Calculated properties

According to DFT (r2SCAN), Fe5Pt5Pd2 (C2/m) has a magnetic moment of 1.50 μB/atom. According to HSE03+SOC, the (100) surface of La5PAs4 (Immm) (6.5 Å film) (remark: doubtful: this k-mesh is coarse for a metal) has an electron work function of 3.36 eV.